First-principles data

Y2PdAg (P4/mmm) by r2SCAN -> field gradient Vzz (Ag) 0.71 ×10²¹ V/m², field gradient's asymmetry (Ag) 0.00
HfVPd14 (P4/mmm) by r2SCAN -> field gradient Vzz (Hf) -3.37 ×10²¹ V/m², field gradient's asymmetry (Hf) 0.00, quadrupole coupling size (Hf) 275 MHz, highest NQR line (Hf) 58.9 MHz, field gradient Vzz (V) -0.94 ×10²¹ V/m², field gradient's asymmetry (V) 0.00
Rb2NaMnF6 (I4/mmm) by r²SCAN+U -> field gradient Vzz (Rb) 1.67 ×10²¹ V/m², field gradient's asymmetry (Rb) 0.00, quadrupole coupling size (Rb) 5.38 MHz, highest NQR line (Rb) 2.69 MHz, field gradient Vzz (Na) -0.78 ×10²¹ V/m², field gradient's asymmetry (Na) 0.00
SrGaF6 (R-3m) by r2SCAN -> field gradient Vzz (Sr) 6.38 ×10²¹ V/m², field gradient's asymmetry (Sr) 0.00, quadrupole coupling size (Sr) 47.1 MHz, highest NQR line (Sr) 7.85 MHz, field gradient Vzz (Ga) -1.87 ×10²¹ V/m², field gradient's asymmetry (Ga) 0.00
NiCr3O6 (R3) by r²SCAN+U -> field gradient Vzz (Ni) -0.153 ×10²¹ V/m², field gradient's asymmetry (Ni) 0.00, quadrupole coupling size (Ni) 0.598 MHz, highest NQR line (Ni) 0.299 MHz
Sc2UO6 (P42/mnm) by r2SCAN -> field gradient Vzz (Sc) -2.51 ×10²¹ V/m², field gradient's asymmetry (Sc) 0.67, quadrupole coupling size (Sc) 13.3 MHz, highest NQR line (Sc) 2.72 MHz, field gradient Vzz (U) 53.4 ×10²¹ V/m², field gradient's asymmetry (U) 0.64
Rb2Li4BiSb (Pmm2) by r²SCAN+rVV10 -> field gradient Vzz (Bi) 18.5 ×10²¹ V/m², field gradient's asymmetry (Bi) 0.56, quadrupole coupling size (Bi) 188 MHz, highest NQR line (Bi) 30.6 MHz, field gradient Vzz (Sb) 7.24 ×10²¹ V/m², field gradient's asymmetry (Sb) 0.34
Y2NbIr3 (P63/mmc) by r2SCAN -> field gradient Vzz (Y) 2.93 ×10²¹ V/m², field gradient's asymmetry (Y) 0.00, field gradient Vzz (Nb) -12.9 ×10²¹ V/m², field gradient's asymmetry (Nb) 0.00, quadrupole coupling size (Nb) 99.7 MHz, highest NQR line (Nb) 16.6 MHz
Hf2Ni2GaSb (I-42d) by r2SCAN -> field gradient Vzz (Hf) 5.44 ×10²¹ V/m², field gradient's asymmetry (Hf) 0.81, quadrupole coupling size (Hf) 443 MHz, highest NQR line (Hf) 88.3 MHz, field gradient Vzz (Ni) -3.06 ×10²¹ V/m², field gradient's asymmetry (Ni) 0.98
BaCuMgTe3 (Cmcm) by r²SCAN+rVV10 -> field gradient Vzz (Ba) 2.38 ×10²¹ V/m², field gradient's asymmetry (Ba) 0.57, quadrupole coupling size (Ba) 13.6 MHz, highest NQR line (Ba) 7.15 MHz, field gradient Vzz (Cu) 0.91 ×10²¹ V/m², field gradient's asymmetry (Cu) 0.02
TlMnAsI6 (P312) by r²SCAN+U+rVV10 -> field gradient Vzz (As) 0.093 ×10²¹ V/m², field gradient's asymmetry (As) 0.11, quadrupole coupling size (As) 0.703 MHz, highest NQR line (As) 0.352 MHz, field gradient Vzz (I) 40.4 ×10²¹ V/m², field gradient's asymmetry (I) 0.85
Sr2NiCu6Zn (C2/m) by r2SCAN -> field gradient Vzz (Sr) 1.91 ×10²¹ V/m², field gradient's asymmetry (Sr) 0.87, quadrupole coupling size (Sr) 14.1 MHz, highest NQR line (Sr) 2.19 MHz, field gradient Vzz (Ni) -2.90 ×10²¹ V/m², field gradient's asymmetry (Ni) 0.20
Na2PbVCl6 (R3) by r²SCAN+U+rVV10 -> field gradient Vzz (Pb) 1.82 ×10²¹ V/m², field gradient's asymmetry (Pb) 0.00, field gradient Vzz (V) -0.036 ×10²¹ V/m², field gradient's asymmetry (V) 0.00, quadrupole coupling size (V) 0.046 MHz, highest NQR line (V) 0.010 MHz
CsInThBr6 (P-31c) by r²SCAN+rVV10 -> field gradient Vzz (Br) 8.91 ×10²¹ V/m², field gradient's asymmetry (Br) 0.54, quadrupole coupling size (Br) 66.5 MHz, highest NQR line (Br) 34.8 MHz
LiHP2O6 (C2/c) by r2SCAN -> field gradient Vzz (Li) -0.163 ×10²¹ V/m², field gradient's asymmetry (Li) 0.08, quadrupole coupling size (Li) 0.157 MHz, highest NQR line (Li) 0.079 MHz, field gradient Vzz (H) 0.61 ×10²¹ V/m², field gradient's asymmetry (H) 0.18
C6H4Cl2CuN2S (P21/m) by r²SCAN+rVV10 -> field gradient Vzz (Cu) -12.7 ×10²¹ V/m², field gradient's asymmetry (Cu) 0.06, quadrupole coupling size (Cu) 67.6 MHz, highest NQR line (Cu) 33.8 MHz, field gradient Vzz (N) -4.34 ×10²¹ V/m², field gradient's asymmetry (N) 0.95
Li2IrO4 (C2/m) by r2SCAN -> field gradient Vzz (Li) -0.11 ×10²¹ V/m², field gradient's asymmetry (Li) 0.33, quadrupole coupling size (Li) 0.107 MHz, highest NQR line (Li) 0.055 MHz
Sc(SeO3)Br (Pnma) by r2SCAN -> field gradient Vzz (Br) 13.6 ×10²¹ V/m², field gradient's asymmetry (Br) 0.20, quadrupole coupling size (Br) 102 MHz, highest NQR line (Br) 51.1 MHz
TiIn (P4/mmm) by r2SCAN -> field gradient Vzz (Ti) -3.26 ×10²¹ V/m², field gradient's asymmetry (Ti) 0.32, quadrupole coupling size (Ti) 19.4 MHz, highest NQR line (Ti) 4.12 MHz, field gradient Vzz (In) -13.0 ×10²¹ V/m², field gradient's asymmetry (In) 0.20
Y2Ni2Ir (C2/c) by r2SCAN -> field gradient Vzz (Y) -3.14 ×10²¹ V/m², field gradient's asymmetry (Y) 0.72, field gradient Vzz (Ni) 3.46 ×10²¹ V/m², field gradient's asymmetry (Ni) 0.24, quadrupole coupling size (Ni) 13.6 MHz, highest NQR line (Ni) 6.85 MHz
Sc2Ag3Zn4 (P-3m1) by r2SCAN -> field gradient Vzz (Sc) -0.12 ×10²¹ V/m², field gradient's asymmetry (Sc) 0.00, quadrupole coupling size (Sc) 0.635 MHz, highest NQR line (Sc) 0.136 MHz
La2CoPN (P21/m) by r2SCAN -> field gradient Vzz (N) -0.58 ×10²¹ V/m², field gradient's asymmetry (N) 0.42, quadrupole coupling size (N) 0.285 MHz, highest NQR line (N) 0.243 MHz
Rb2KYbF6 (P21/c) by r2SCAN -> field gradient Vzz (Rb) -2.55 ×10²¹ V/m², field gradient's asymmetry (Rb) 0.20, quadrupole coupling size (Rb) 8.24 MHz, highest NQR line (Rb) 4.15 MHz, field gradient Vzz (K) -0.53 ×10²¹ V/m², field gradient's asymmetry (K) 0.40
AgSb2O6 (C2/m) by r2SCAN -> field gradient Vzz (Ag) 16.3 ×10²¹ V/m², field gradient's asymmetry (Ag) 0.02, field gradient Vzz (Sb) 6.62 ×10²¹ V/m², field gradient's asymmetry (Sb) 0.89, quadrupole coupling size (Sb) 86.9 MHz, highest NQR line (Sb) 23.4 MHz